Calculated properties

* amorphous SiO₂ surface bearing 4.1 Si-CH₃ groups per square nanometer, etch step (*O)3Si(CH3) + HF(g) + HF(g) → (*O)3SiF + CH4(g) + HF(g) (HF replacing CH3, with a second HF as the proton's relay), at the Si that starts bonded to O at 1.62, O at 1.64, O at 1.67 and C at 1.85 Å, whose 1.85 Å bond breaks, 1.45 nm² cell: r2SCAN+rVV10 (remark: one patch of a glass that a learned potential made; one site of one small amorphous model; charges from the smooth valence density) Bader charge of the reacting Si atom at the transition state 3.15 e, Bader charge of the reacting C atom at the transition state -0.66 e